DFT results

## Ge2Si2C [#8], (0 1 0) facet, 3.6 Å thin film
r²SCAN+rVV10 results
computed min. direct gap: 0.976 eV